r²SCAN run on Ge2PdYZn in I-4m2 finished: resistivity × MFP, worst axis = 24.1 ×10⁻¹⁶ Ω m²
r2SCAN+rVV10 run on Cs2BaCu2Cl6 in C2/m finished: electron effective mass along b = 0.45 m₀, m_n* at 7° to the bc-plane normal = 0.46 m₀, effective mass of electrons at an angle of 7° to the crystallographic c axis = 0.54 m₀